Computed values

crystal; symmetry; theory; colour CIELAB (L*); colour CIELAB (a*); colour CIELAB (b*); colour CIELAB (C*)
CaLa3Ir2; Ibam; r2SCAN; 68; 9; -1; 9
AgZn4Ga4; I4/mmm; r2SCAN; 94; 0.00; -1; 1
NbPt2Cu; I4/mmm; r2SCAN; 78; -2; -1; 2
Mg3PtAl3Ge2; P-62m; r2SCAN; 81; -2; 5; 5